Simulation summary

a V_O + NH complex near the a-Al2O3/a-SiO2 interface (1.2 Å into the a-Al2O3 from interface 1) was studied in DFT-HSE06 (remark: one site in one model; the passivant doesn't stay bonded at the defect; not checked against measurements), where its dissociation energy into the defect plus a free NH radical (positive if bound), charge +1 conserved equals 4.50 eV. the H penetration TS at TiSi(210) (Si/Ti-terminated) (axes b < c < a, the most weakly bound atom of an adsorbed layer of 10.3 H atoms/nm² (10 per cell), with the others left on the surface, between its most stable site up to 2.15 Å deep and that 2.15 to 4.3 Å deep) was studied in rev-vdW-DF2 (remark: the saddle leads to a state with another adatom moved), where its largest atomic displacement in the host lattice caused by all the cell's hydrogen atoms together equals 0.22 angstrom and its substrate deformation energy per supercell caused by all its H atoms equals 0.77 eV. V_O–2F complex near the interface of a-HfO2 on a-InGaZnO4 (5.7 Å into the a-HfO2 from interface 1) was studied in DFT-HSE06 (remark: one site in one model; a lower structure may be missing; not checked against measurements), where its passivation energy gain relative to 2 free F atoms (positive = bound), for a midgap Fermi level in a-InGaZnO4 equals 5.86 eV and its binding energy of 2 F relative to free atoms (positive = bound), with the Fermi level at the conduction band minimum of amorphous InGaZnO4 equals 8.48 eV. An H atom (neighbours Zn at 1.74 Å (which has 3 O), In at 1.90 Å (5 O); nearest O at 2.46 and 2.48 Å) at an O vacancy with one H 3.8 Å away (charge -1; as H on metal; the missing O was bonded to 3 In and 1 Zn; the metals nearest to the vacant site are Zn at 1.8 Å, In at 1.8 Å, In at 2.2 Å, Zn at 2.9 Å and In at 3.2 Å) in amorphous In-Zn oxide (In:Zn = 2:1) was studied in LAK on r2SCAN geometries (remark: such values missed their lab check, which had only other elements; a learned potential made the glass; it may ionize in a larger cell; metals trap two of the electrons, and in HSE06 such forms are almost never as stable as charge +1), where its ²H C_Q equals 0.054 MHz and its asymmetry parameter η of the electric field gradient tensor equals 0.39. Within r2SCAN+rVV10, the reaction Si-N + CH3OH → Si-OCH3 + H-N of one molecule with one Si-N bond in amorphous Si2N2O (at one 1.75 Å bond picked as typical, with the attacked Si bonded to 1 O and 3 N, and the leaving N to 3 Si at angles of 87° and 134° to the bond) (remark: barely checked against measurements; a learned potential made the glass; other bonds change too; probably about 0.2 eV too low, to judge by coupled cluster on molecules; the attacked bond doesn't fully break) is found to have a ΔE‡ (relative to the separated gas molecule and glass) of 2.82 eV. the second transition state in the aqueous cleavage of the Si-O bond of SiF3-OSi(OH)3 (a cluster model of SiO2) by water (2 further explicit waters, in pure water, associative path; at this point: H transfer) was studied in B3LYP-D4/C-PCM, where its distance between the central Si and the leaving O equals 1.663 angstrom and its absolute value of the imaginary frequency equals 338 cm^-1. Cr on Ga's site in β-Ga2O3 (C2/m) (octahedral Ga site, charge +1, 2 unpaired electrons) was studied in DFT-HSE06 (remark: its small supercell probably lowers the symmetry), where its d(Cr–O) to the closest O atom equals 1.85 angstrom, its spring constant for stretching between chromium and the closest oxygen atom equals 7.8 eV/Å², its d(Cr–O) for the 2nd closest O atom equals 1.85 angstrom, its bond-stretching force constant between chromium and its 2nd closest oxygen atom equals 5.2 eV/Å², its separation between chromium and its 3rd closest neighbouring oxygen atom equals 1.89 angstrom and its Cr–O bond-stretching force constant k (3rd closest O atom) equals 4.7 eV/Å². Within r2SCAN ΔSCF on r2SCAN+rVV10 geometries, an O atom (bonded to 2 H, and to Hf of the surface; donating an H bond to O) of intact adsorbed H2O on (-111) face of monoclinic-phase HfO2 hydroxylated to 2.3 terminal and 2.3 bridging OH nm⁻² with 2.3 coadsorbed H2O nm⁻² (0.76 nm⁻² coverage) (remark: its lab check passed, but had no case like this) is found to have a BE(O 1s) relative to E_vac of the surface prior to adsorption (single-line experimental calibration) of 538.13 eV, an O 1s relative binding energy (substrate line set to zero) of 3.39 eV, an initial-state contribution to the O 1s core-level shift relative to the substrate peak of 1.61 eV and a core-hole screening contribution to the O 1s BE shift relative to the substrate signal of 1.78 eV. Within r2SCAN+rVV10//rev-vdW-DF2, Al(N(CH3)2)2(Me-amd) adsorbed on Al/Ru-terminated RuAl(110) (Me-amd: N,N'-dimethylacetamidinate) (remark: the same calculation in rev-vdW-DF2 missed its lab check on binding energies; the slab's lower magnetic state isn't used) is found to have a harmonic Gibbs free energy of adsorption at 10 Pa and 200 °C of -1.21 eV, a harmonic Gibbs free energy of adsorption at 10 Pa and 300 °C of -0.82 eV and a harmonic Gibbs free energy of adsorption at 10 Pa and 400 °C of -0.43 eV. OH(ads) on Rh(111) at a preadsorbed hfac coverage of 1.3 nm⁻² (1.57 nm² cell, hfac: hexafluoroacetylacetonate) was studied in rev-vdW-DF2, where its shortest adsorbate-to-substrate O–Rh bond distance equals 2.09 angstrom and its d(O–H) in the adsorbate equals 0.99 angstrom. Within DFT-r2SCAN, an In atom (bonded to 5 O; 3.85 Å from the defect) at an O vacancy (charge +2; the missing O was bonded to 1 In, 2 Ga and 1 Zn; nearest metals In at 2.0 Å, Ga at 2.0 Å, Zn at 2.2 Å, Ga at 2.4 Å and Ga at 3.4 Å) in non-crystalline In–Ga–Zn oxide with [In]:[Ga]:[Zn] = 2:3:1 (remark: such values missed their lab check, which had only other elements; a learned potential made the glass; includes a lasting rearrangement of the glass) is found to have a ¹¹⁵In quadrupolar coupling constant C_Q of 220 MHz and an asymmetry parameter η of the electric field gradient tensor of 0.53. A Zn atom (bonded to 4 O; 3.13 Å from the defect) at an O vacancy (charge +2; the missing O was bonded to 2 In and 1 Zn; nearest metals Zn at 2.1 Å, In at 2.4 Å, In at 2.8 Å, Zn at 3.1 Å and Zn at 3.1 Å) in amorphous In-Ga-Zn oxide (In:Ga:Zn = 2:1:3) was studied in LAK on r2SCAN geometries (remark: such values missed their lab check; a learned potential made the glass; includes a lasting rearrangement of the glass), where its ⁶⁷Zn NMR quadrupolar coupling parameter C_Q equals 18.6 MHz. Within DFT-PBEsol, SrTiO3 (perovskite, 8 f.u. cell, 2 Ba in place of Sr, 2 Hf in place of Ti) (single special quasirandom structure, zero stress, SG Cc, pseudocubic a ≤ b ≤ c, monodomain, 0 K, clamped) (remark: the same calculation in r2SCAN+rVV10 missed its lab check; the cell is polar, so this may be a frozen ferroelectric's response; omits the quantum motion that keeps real SrTiO3 non-polar) is found to have a smallest principal component of the static permittivity tensor of 41.5, a middle eigenvalue of ε_static of 83.4 and a maximum static dielectric eigenvalue ε_max of 84.6. layered hexagonal (held flat) AlN with Ga on 16.7% of the cation sites and La on 16.7% of the cation sites (stress-free, one quasi-random Al32Ga8La8N48 cell) was studied in r2SCAN+rVV10 (remark: not checked against measurements), where its lattice constant a equals 3.452 angstrom and its c lattice parameter equals 4.544 angstrom. The reaction Si-O + HCl → Si-Cl + H-O of one molecule with one Si-O bond in Si4O5N2 with an amorphous structure (single typical site: bond length 1.61 Å, Si under attack with 2 O and 2 N neighbors, departing O with 2 Si neighbors and a bond angle of 167°) was studied in rev-vdW-DF2 on r2SCAN+rVV10 geometries (remark: not checked against measurements; a learned potential made the glass), where its reactant complex energy with respect to the isolated molecule and the empty glass equals 0.57 eV. Within DFT-r2SCAN, the 10 non-hydroxyl O atoms (those within 4 Å of the defect) at interstitial H (charge +1; as a hydroxyl; nearest metals Zn at 2.5 Å, Ga at 2.7 Å, In at 2.8 Å, Zn at 3.0 Å and Zn at 3.1 Å) in non-crystalline In–Ga–Zn oxide with [In]:[Ga]:[Zn] = 1:3:6 (remark: not checked against measurements; a learned potential made the glass; without the cell's charged background, about 0.2 eV higher per unit of positive charge) is found to have an initial-state contribution to the mean oxygen 1s binding-energy shift from the same atoms in the absence of the defect of -0.03 eV. Within DFT-HSE06, a Mn_{Al} center in AlN (charge -1, spin 5/2, about C3v symmetry, nucleus: Al with 4 N at 1.89 Å, 4.99 Å from the atom with the most spin) is found to have an aluminum-27 nuclear quadrupole coupling eQV_zz/h of 0.63 MHz, a Voronoi spin population of the atom of 0.002 electrons, a s-projected spin magnetization within the atom's PAW sphere of 0.001 electrons and a Np↑ − Np↓ in the atom's PAW sphere of 0.001 electrons. Within harmonic transition-state theory on r2SCAN+rVV10//rev-vdW-DF2, the reaction Mo((CH3)3CN)2(N(CH3)2)2* → Mo((CH3)3CN)2(CH3NCH2)(N(CH3)2)* + H* on Mo(321) precovered with 3.0 N(CH3)2 per nm² (simulation cell of 1.67 nm² in the surface plane) (remark: the same calculation in rev-vdW-DF2 missed its lab check on clean surfaces' barriers; the program warned about an electronic state; an adsorbed state may be short-lived; may be too fast, as any rise to the separated fragments isn't counted; further bonds break past the saddle) is found to have a 200 °C forward rate constant, log10(k/s⁻¹) of 4.6, a 300 °C forward rate constant, log10(k/s⁻¹) of 4.9 and a 400 °C forward rate constant, log10(k/s⁻¹) of 5.0. An O atom (bonded to 2 Ga and 2 Zn; 2.54 Å from the defect) at an O vacancy holding one H (charge -1; as H on metal; the missing O was bonded to 2 Ga and 1 Zn; nearest metals Ga at 1.4 Å, Zn at 1.8 Å, Ga at 2.2 Å, Ga at 3.1 Å and Ga at 3.2 Å) in amorphous ternary oxide containing gallium and zinc in a mole ratio of 2 to 1 was studied in DFT-r2SCAN (remark: such values missed their lab check; a learned potential made the glass; metals trap two of the electrons), where its ¹⁷O NMR quadrupolar coupling parameter C_Q equals -3.20 MHz and its asymmetry parameter η of the electric field gradient tensor equals 0.26. Within DFT-HSE06, C on Si's site next to interstitial Li in α-quartz SiO2 (P3221) (charge 0, spin 1/2, about C1 symmetry, nucleus: Si with 4 O at 1.61 to 1.64 Å, 2.66 Å from the atom with the most spin) is found to have a Voronoi spin population of the atom of 0.005 electrons, a s-projected spin magnetization within the atom's PAW sphere of 0.001 electrons, a Np↑ − Np↓ in the atom's PAW sphere of 0.002 electrons and a d-orbital spin population in the atom's PAW sphere of 0.002 electrons. O_i near the a-HfO2/a-In3GaZn2O8 interface (1.4 Å into the amorphous HfO2 from interface 2, bonded to 2 Hf + 1 O at charge 0, bonded to 2 Hf + 1 Zn at charge -2, Fermi level at the VBM of amorphous In3GaZn2O8, against O2 molecules) was studied in DFT-r2SCAN (remark: one site in one model; the defect moves or rebonds away from this site; not converged with the cell's size; not checked against measurements), where its defect formation energy in charge state -1 equals 2.04 eV and its defect formation energy in charge state -2 equals 2.46 eV. Within DFT (LDA), wurtzite-type ZnO containing Y at 4.17% of cation sites and charge-balancing cation vacancies at 2.08% of cation sites (stress-free, Zn45Y2O48 SQS supercell, one configuration) (remark: not checked against measurements) is found to have a longitudinal bulk acoustic wave velocity along the c axis, open circuit of 6.43 km s⁻¹. Within HISS, an O vacancy near the interface of ZrO2/SiO2 on Si(001) (0.1 Å into the amorphous ZrO2 from interface 3, the second interface of SiO2 with ZrO2, at a site bonded to 1 Si + 2 Zr, Fermi level at the VBM of Si, against O2 molecules) (remark: one site in one model; a lower structure may be missing; not checked against measurements) is found to have a defect formation energy in charge state +2 of 5.14 eV. the aqueous cleavage of the Ge-O bond of GeH(GeH3)2-OH (a cluster model of germanium) by acid hydrolysis with H3O⁺ (associative pathway, 3 additional explicit waters, etchant concentration 1 mol/L) was studied in PBE0-D3(BJ)/SMD//B3LYP-D4 (remark: this method missed its lab check; rough, as its top isn't a saddle), where its maximum Gibbs energy rise from the reactants or any minimum to a later transition state at 25 °C equals 26.2 kJ/mol and its common logarithm of the transition-state theory (TST) rate per bond per second in 1 molar etchant at 25 °C equals 8.2. C at a vacancy trap on the N sublattice of hexagonal NbN (P-6m2, #187) (C adjacent to 6 Nb and 2 N) was studied in RPBE on rescaled r2SCAN geometries (remark: not checked against measurements), where its Eb of interstitial C to the vacancy (no ZPE, Eb > 0 for attraction) equals 7.42 eV and its trapping energy of interstitial carbon at the vacancy (positive if trapping is favourable, including r2SCAN zero-point energy) equals 7.45 eV. Within rev-vdW-DF2, an ordered monolayer of the thiol C4H10S (R-SH → RS* + ½ H2, R = butyl) on bare (001) face of tetragonal W2N adopting the β-Mo2N structure (Γ = 5.46 molecules nm⁻², 1/cell) is found to have a n(gauche) for the tail bonds of 0 per cell, an average number of bonds formed with the substrate of 2 per molecule and an average adsorbate–substrate bond length d(S–W) of 2.54 angstrom. the gas-phase dissociative electron attachment e⁻ + ScCl2(NMe2) → ScCl(NMe2)⁻ + Cl was studied in r2SCAN-D4//ωB97X-D3(BJ) (remark: not checked against measurements), where its thermodynamic threshold (T = 0 K) equals 4.53 eV. Within harmonic transition-state theory on optB88-vdW//rev-vdW-DF2, the CH3CH2I* → C2H5* + I* step on ruthenium(0001) carrying 3.1 preadsorbed N,N'-dimethylacetamidinate (Me-amd) ligands per nm² (1.59 nm² cell, Me-amd: N,N'-dimethylacetamidinate) (remark: the same calculation in rev-vdW-DF2 missed its lab check on clean surfaces' barriers) is found to have a 200 °C forward rate constant, log10(k/s⁻¹) of 9.2, a 300 °C forward rate constant, log10(k/s⁻¹) of 9.8, a 400 °C forward rate constant, log10(k/s⁻¹) of 10.2 and a log10(k_rev/s⁻¹) at 300 °C, per site at unit coverages of 0.3. a single Ta adatom on Co(0001) under 1.5% of biaxial tension was studied in RPBE, where its nearest-neighbor Co distance at the saddle point of the minimum-barrier hop equals 2.24 angstrom, its elevation above the unadsorbed surface's outermost atom at the activated state of the easiest hop equals 1.71 angstrom, its atoms-in-molecules (AIM) charge at the saddle point of the minimum-barrier hop equals 0.65 e and its absolute Hirshfeld spin moment of the adatom at the saddle point of the easiest hop equals 0.86 μB. Within HISS, a-Hf0.5Zr0.5O2/a-SiO2 interface with a nearby oxygen vacancy (0.3 Å into the amorphous Hf0.5Zr0.5O2 from interface 1, total charge 0, reaction: the O vacancy + H2 → 2 H on its cations) (remark: one path at one site in one model; the H2 is bound to the site; not checked against measurements) is found to have an activation energy for the reverse reaction, Ea,r of 1.48 eV. Within r2SCAN+rVV10, the etch step PF3(g) → F (on 1 Ga) + PF2 (on 1 Ga and 1 N), with the surface's Ga-N formed, and Ga-N parted (PF3 breaking its P-F bond) on bare GaN(10-10) (0.99 nm² cell) (remark: the saddle covers only a later part of the step) is found to have a transition-state shift in the cell's outward dipole moment, referenced to the surface before the step of -0.16 e Å. C_{Si}-Mg_{Si} in β-Si3N4 (charge -1, spin 1/2, about C1 symmetry, nucleus: Mg with 4 N at 1.94 to 2.02 Å, part of the defect, 3.24 Å from the atom with the most spin) was studied in PBEsol on HSE06 geometries, where its CQ(²⁵Mg) equals 6.05 MHz and its Voronoi spin population of the atom equals -0.001 electrons.